DFT results

formula  symmetry  system  theory  remark  result
(001) PoSe3 surface  No. 229  t_film = 14.7 Å  SCAN+rVV10  -  work function 5.2 eV
CaAgCuSi2  No. 119  -  PET-OMat-S (machine-learned potential)  -  shear modulus (Hill average) 43.36 GPa; Young's modulus (Hill average) 110.8 GPa; elastic constant C11 134.3 GPa; elastic constant C12 37.76 GPa; elastic constant C13 65.22 GPa; elastic constant C33 147.8 GPa
(010) Ru3Co2Ni2 surface  No. 8  t_film = 6.4 Å  HSE06  doubtful: it includes the strain energy of another functional's geometry  surface energy 2.1 J/m2
Pd3AuCu  C2/c  -  LDA  -  calculated band gap 0.0 eV
A15 V3Ge  -  Nb replacing Ge, 1-in-8 replacement  TM  doubtful: it includes the strain energy of another functional's geometry  substitution energy 2.0 eV
Si4Ge3Sn  Pmm2  P substituting for Si (next to 4 Ge), under +4.5% of biaxial strain in the (010) plane ({110} on the underlying cubic axes), 6.25% P  PBEsol  -  lattice constant a 4.187 Å; lattice constant b 7.845 Å; lattice constant c 5.907 Å; mean distance from the doped site to its 4 nearest neighbours 2.507 Å; change in volume per atom -0.313 %
Hf2PtSe4Te2  -  Bi replacing Te (next to 2 Hf and 1 Pt) in a sheet, 1-in-10 replacement  r2SCAN+D3(BJ)  doubtful  work function 4.7 eV
Zr6FeAs2  No. 157  Ge replacing As, 1-in-6 replacement  HSE06  doubtful: the cells may differ in a second way, such as a distortion that only some of them made, so their differences needn't come from the stated change  substitution energy 1.0 eV